crystal, space group, case, method, result
double perovskite MgLa₂TiO₆, -, "+2.25% shear, axes [010] and [100]", PBEsol, energy relative to the unstrained cell 1.579 meV/atom; shear stress 1.874 GPa
SrRuO₃, "C2/m, No. 12", biaxially strained by -2% in the (100) plane, MACE-MPA-0 (machine-learned potential), "energy relative to the unstrained cell 2.441 meV/atom; mean in-plane stress, positive in tension -1.688 GPa"